Calculated properties

r2SCAN gives MgZnO2 (Pmc21) with Ce on 3.12% of the Mg sites (6.6×10²⁰ cm⁻³) (ordered alloy, periodic array of neutral dopants, at the undoped r2SCAN lattice, no spin-orbit coupling) (remark: not checked against measurements) a Fermi level relative to the conduction band minimum of 0.735 eV.

TASK on r2SCAN geometries gives α-Ga<sub>2</sub>O<sub>3</sub>:Zr (R-3c) with Zr_Ga on 3.12% of Ga sites, 1.3×10²¹ cm⁻³ (periodic charge-neutral doping, pristine r2SCAN lattice constants, SOC not included) (remark: not checked against measurements) a Fermi level relative to the conduction band minimum of 1.150 eV.

HSE06 on r2SCAN geometries predicts that InAlP<sub>2</sub> in space group P-4m2 doped to 1.4×10²¹ cm⁻³ with S on the P sublattice (6.25% of sites) (neutral dopants arranged periodically in an ordered alloy, fixed undoped r2SCAN cell, without spin-orbit interaction) (remark: not checked against measurements) has an E<sub>F</sub> relative to the CB edge (undoped host, rigid bands, equal number of added electrons) of 0.415 eV and a Fermi-level density of states N(E<sub>F</sub>) for the same number of electrons in rigid host bands of 6.9e+21 per eV per cm³.

HSE06 on r2SCAN geometries predicts that F-43m AlSb containing 5.4×10²⁰ cm⁻³ of Te_Sb defects (3.12% of Sb sites) (without spin-orbit coupling, r2SCAN+rVV10 cell size and shape kept as before doping, periodically spaced neutral dopants) (remark: not checked against measurements; the sampled k-points may miss some valleys) has a Fermi level relative to the conduction band minimum of 0.190 eV.

LAK on r2SCAN geometries gives heavily O-doped InN (P6₃mc) at a doping level of 8.9×10²⁰ cm⁻³ (2.78% of N replaced) (periodic charge-neutral doping, pristine r2SCAN lattice constants, SOC not included) (remark: not checked against measurements) an E<sub>F</sub> − E<sub>CBM</sub> of the pure host at equal electron concentration with a homogeneous compensating background charge of 1.523 eV.

TASK on r2SCAN geometries predicts that R3m-structured InGaZnO<sub>4</sub> with 4.9×10²⁰ Sb atoms per cubic centimeter in place of 4% of its Zn atoms (Ga/Zn layer-ordered crystal, periodic neutral dopants on C<sub>s</sub> sites, pristine r2SCAN cell, no SOC) (remark: not checked against measurements) has an E<sub>F</sub> relative to the CB edge (undoped host, rigid bands, equal number of added electrons) of 0.714 eV and a Fermi-level density of states N(E<sub>F</sub>) for the same number of electrons in rigid host bands of 1.2e+21 per eV per cm³.

LAK on r2SCAN geometries gives Zn<sub>2</sub>SnO<sub>4</sub> (P<sub>4122</sub>) with a 3.12% Sb fraction on the Zn sublattice (7.7×10²⁰ cm⁻³) (ordered neutral dopants, site CN = 4 (O neighbors), undoped-host lattice (r2SCAN), site sym. 2, w/o SOC) (remark: not checked against measurements) an E<sub>F</sub> − E<sub>CBM</sub> of the pure host at equal electron concentration with a homogeneous compensating background charge of 0.947 eV.

LAK on r2SCAN geometries gives 2H-CdSe (P6₃mc) doped with Cl at 6.25% of the Se sites (1.1×10²¹ Cl per cm³) (without spin-orbit coupling, r2SCAN+rVV10 cell size and shape kept as before doping, periodically spaced neutral dopants) (remark: not checked against measurements) a Fermi level relative to the conduction band minimum of 1.332 eV.

HSE06 on r2SCAN geometries gives F-43m GaP containing 7.7×10²⁰ cm⁻³ of Se_P defects (3.12% of P sites) (periodic charge-neutral doping, pristine r2SCAN lattice constants, SOC not included) (remark: not checked against measurements) an E<sub>F</sub> relative to the CB edge (undoped host, rigid bands, equal number of added electrons) of 0.228 eV and a Fermi-level density of states N(E<sub>F</sub>) for the same number of electrons in rigid host bands of 5.3e+21 per eV per cm³.